DFT results

Within r2SCAN+rVV10, monoclinic KAs2F7 (space group P21/c) is found to have a hole effective mass along the b axis of 2.2 m₀.

monoclinic InMnO3 (space group P21/m) was studied in r2SCAN+U, where its mh* (5° from a*) equals 1.1 m₀, its hole effective mass along the b axis equals 5.4 m₀ and its mh at 5° to [001] equals 12 m₀.

rhombohedral TaBi2LiS6 (space group R3) was studied in r²SCAN, where its hole eff. mass (ab plane) equals 0.78 m₀ and its effective hole mass along the crystallographic c axis equals 1.0 m₀.

Within r2SCAN+U, tetragonal NdCeO2Cl2 (space group P4mm) is found to have a hole eff. mass (ab plane) of 19 m₀.